HSE06 run on hexagonal lanthanum oxide, Zn(La) center, charge +2, spin 3/2, about C3v symmetry, nucleus: La with 7 O at 2.35 to 2.80 Å, 2.77 Å from the atom with the most spin, mean of 6 alike (remark: a lower, rearranged state exists; the ground state is unsure; the isotropic part lacks core polarization) finished: A_iso(¹³⁹La) = -4.75 MHz, axial component T of the ¹³⁹La A-tensor (A∥ = a_iso + 2T) = -0.45 MHz